tetragonal Al₂InTlPo₄ [P4/mcc] was studied in AM05 (remark: doubtful: it includes the strain energy of another functional's geometry), where its ΔE vs. I422 order equals -0.489 meV/atom. tetragonal ordered Sr₀.₅Ca₀.₅B₂C₂ [P4/mcc] was studied in LAK (remark: doubtful: it includes the strain energy of another functional's geometry), where its ΔE vs. I422 order equals -1.459 meV/atom.